Calculated properties

DFT-r2SCAN gives hexagonal Ag3Cu in P63/mmc, #194 (in the Pt3Cu lattice) a resistivity at 300 K of 2.1 μΩ cm. HSE12 predicts that orthorhombic Al4NP3 in Amm2, #38 has a computed band gap of 0.72 eV. PET-MAD-S 1.6 (machine-learned potential) predicts that KRhTe2 in P-3m1 has a formation energy of -0.76 eV/atom. DFT-r2SCAN gives trigonal Sn2Si in P-3m1, #164 a volume of 29.9 Å³/atom. DFT-r2SCAN predicts that KNaAg2Te2 in P-3m1 has a formation energy of -0.71 eV/atom. DFT-PBEsol predicts that orthorhombic La2B3C in Imm2, #44 has an elastic Debye temperature of 592.8 K. HISS gives monoclinic B4AsP3 in Cm, #8 a computed band gap of 1.96 eV. r²SCAN+D3(BJ) gives rhombohedral TaS2 in R-3m, #166 (uniaxial strain ∥ [1-100]: -1.6%) a mean transverse strain of 0.306 %. rSCAN predicts that tetragonal CaCu2SiP in I4mm, #107 has a volume of 15.6 Å³/atom. BLYP gives PtSi4C4Sn in P3m1 a volume of 13.7 Å³/atom. DFT-PBEsol predicts that ZrTaB4 in P6/mmm (2 + 2 superlattice) has a resistivity from phonons at 300 K (in the basal plane) of 7.489 μΩ cm, a resistivity from phonons at 300 K (along c) of 16.20 μΩ cm, an electron-phonon coupling constant λ of 0.321 and an electrons' mean free path at 300 K of 14.77 nm. DFT-r2SCAN gives orthorhombic Ti2Ir3RhSn2 in C222, #21 a density of 13.41 g/cm³, a mean distance to the nearest neighbour of 2.753 Å, a lattice constant a of 5.810 Å, a lattice constant b of 7.430 Å, a lattice constant c of 5.810 Å and a mean distance from Rh to its 12 nearest neighbours of 2.815 Å. SevenNet-l3i5 (machine-learned potential) gives tetragonal SiGe4C in I-4m2, #119 (under an applied pressure of 3 GPa) a lowest optical phonon at the zone centre (negative if imaginary) of 80.81 cm⁻¹. HISS+SOC gives monoclinic LiScPt in P21/m, #11 a computed band gap of 0.00 eV. DFT-PBEsol gives cubic RbTcF6 in Fm-3m, #225 (+3% biaxial strain in (110), no Poisson relaxation) (remark: doubtful: the average over energy may be far from the value at the Fermi level itself, and can even change the other way) a density of states within about 0.2 eV of the Fermi level of 2.079 states/eV per atom. DFT-HSE06 predicts that monoclinic FrAu2CuSe2 in C2/m, #12 (uniaxial strain ∥ [010]: -1%) has a computed smallest direct gap of 2.438 eV. PBEsol+DMFT gives TaVMoRu in P4mm a largest lasting moment of a d shell in the paramagnet of 0.120 μB, a largest instantaneous moment of a d shell of 1.831 μB and a mass enhancement of the quasiparticles of 1.143. WC predicts that hexagonal Hf2InN in P63/mmc, #194 has a density of states within about 0.2 eV of the Fermi level of 0.359 states/eV per atom. r²SCAN+rVV10 predicts that Ba2CuNiO4 in C2/m (-3% biaxial strain in the (001) plane, other dimensions held) has a largest spin moment on one atom of 0.559 μB, an energy relative to the unstrained cell of 21.92 meV/atom and a mean in-plane stress, positive in tension of -8.076 GPa. DFT-PBEsol gives rhombohedral ordered Ge0.75Sn0.25 in R3m, #160 a bulk modulus of 58 GPa. DFT-r2SCAN gives Sr4Br3Cl5 in Pm a computed band gap of 5.60 eV. DFT-HSE06 gives trigonal Mn2RuC6As6 in P-31m, #162 a volume of 22.7 Å³/atom. DFT-PBEsol gives tetragonal CsRbCaH4 in I4mm, #107 (applied [100]–[001] shear of +1.5%) a lowest optical phonon at the zone centre (negative if imaginary) of 53.89 cm⁻¹, a mean electronic relative permittivity of 3.269 and a long-wavelength refractive index (mean over directions) of 1.808. GFN1-xTB (tight binding) gives Al3BP3As in Pmm2 a volume of 18.9 Å³/atom. DFT-r2SCAN gives Na2La4Ta2S11O in P1 a hole mass (harmonic mean over directions) of 0.790 m_e, a highest zone-centre vibration of the computed cell of 662.8 cm⁻¹ and an energy of mixing from NaLa2TaO6 and NaLa2TaS6 in the P21/c structure of 16.13 meV/atom. MS-B86bl gives tetragonal GaAl2P3 in I-4m2, #119 (+2% biaxial strain in (001), no Poisson relaxation) a computed smallest direct gap of 2.000 eV. DFT-HSE06 predicts that tetragonal PtNi2Ga in I-4m2, #119 has a density of states within about 0.2 eV of the Fermi level of 0.298 states/eV per atom, a spin polarisation near the Fermi level of -6.00 % and a largest spin moment on one atom of 1.060 μB. DFT (LDA) gives monoclinic Y2ScPt6Pd3 in C2/m, #12 (+1.5% isotropic strain within the (010) plane) a density of states within about 0.4 eV of the Fermi level of 0.707 states/eV per atom. DFT-r2SCAN gives rhombohedral MgCu2Zn2O5 in R3m, #160 a formation energy of -1.39 eV/atom. DFT-HSE06 gives half-Heusler CuMgBi a lowest optical phonon at the zone centre (negative if imaginary) of 139.7 cm⁻¹. DD-r²SCANH gives monoclinic ordered AgGaS0.5Se1.5 in C2, #5 (+1.6% isotropic strain within the (001) plane) a computed band gap of 1.73 eV. TPSS gives monoclinic La2Al2Se in C2/m, #12 a density of states within about 0.4 eV of the Fermi level of 0.428 states/eV per atom.